Simulation summary

1. TiN [Fm-3m], La migration by the vacancy mechanism, on Ti's site, paired with a vacancy of Ti: PBEsol on r²SCAN geometries (remark: not checked against measurements) solute-vacancy binding energy (positive if they attract) 0.22 eV
2. α-cristobalite SiO2(101) with 4.9 single silanols per nm², band of the Si-O stretch of OH bonded to Si and Zr (one mode per cell) at the reacting site before the step Zr-O-H* + HfCl4 → Zr-O-HfCl3* + HCl (earlier: ZrCl4 binds at O-H and loses Cl as HCl, then H2O replaces the grafted group's Cl with OH, releasing HCl (three times)), 1.6 nm² cell: r²SCAN+rVV10 (remark: such values missed their lab check in r2SCAN+rVV10) harmonic wavenumber 859 cm-1, harmonic wavenumber with D in place of H 861 cm-1
3. clean AlAs(110), reaction PH2C(CH3)3(g) → PHC(CH3)3* + H* (dissociative adsorption; PHC(CH3)3 goes to the Al atom and H to the As atom) at two bonded surface atoms (bare Al and bare As), 1.36 nm² cell: RPBE//r²SCAN+rVV10 (remark: r2SCAN+rVV10 missed its lab check on barriers) activation barrier (from the adsorbed state) 1.41 eV, transition-state energy (relative to the separated reactants) 0.91 eV, reverse barrier 0.61 eV
4. Ge(111) with a monolayer of H (one on each outermost Ge atom), etch step (*Ge)GeH2Cl → *GeCl + GeH2(g) (GeH2 leaving), 1.25 nm² cell: r²SCAN+rVV10 zero-point correction to the reaction energy (to the separated products) -0.14 eV
5. the reaction CH3OH* → CH3O* + H* on Mo(321) precovered with 3.6 N(CH3)2 per nm², 1.11 nm² cell: harmonic transition-state theory on rev-vdW-DF2 (remark: this method missed its lab check on clean surfaces' barriers) log10 of the forward rate constant in s⁻¹ (200 °C) 12.1, log10 of the forward rate constant in s⁻¹ (300 °C) 12.2, log10 of the forward rate constant in s⁻¹ (400 °C) 12.3, log10 of the backward rate constant in s⁻¹ (300 °C, per site at unit coverages) -4.0
6. structurally distorted (100)-oriented cubic TaN with a bare surface, F atom (bonded to W) of intact adsorbed WF6, coverage 0.65 per nm²: RPBE ΔSCF on r²SCAN+rVV10 geometries (remark: its lab check passed, but had no case like this; the thin slab distorts; the surface is metastable, as it has a lower form; a lower magnetic state wasn't used; the slab is probably too thin, so it may be 0.4 eV off; a bond of the surface opens) core-level F 1s binding energy (from the Fermi level, calibrated to one measured line) 683.54 eV
7. a-InZnO (In:Zn = 1:5), O atom (bonded to 5 Zn; 3.83 Å from the defect) at interstitial H (charge +1; as a hydroxyl; nearest metals Zn at 2.4 Å, Zn at 2.6 Å, Zn at 2.6 Å, Zn at 2.8 Å and Zn at 2.9 Å): DFT-r2SCAN (remark: such values missed their lab check; a learned potential made the glass; includes a lasting rearrangement of the glass) quadrupole coupling C_Q of ¹⁷O 1.31 MHz, field-gradient asymmetry η 0.17
8. InAlP₂ (space group P-4m2) with 12.5% of the In atoms replaced by Zn (1.4×10²¹ cm⁻³), ordered alloy, periodic array of neutral dopants, at the undoped r2SCAN lattice: DFT-r2SCAN (remark: not checked against measurements) mean linear lattice strain if the cell were freed -0.501 %, lattice strain along c if the cell were freed -0.134 %, lattice strain perpendicular to c if the cell were freed -0.685 %, linear lattice strain per dopant density -3.68 Å³, computed change in the band gap from the dopants' lattice strain alone -0.045 eV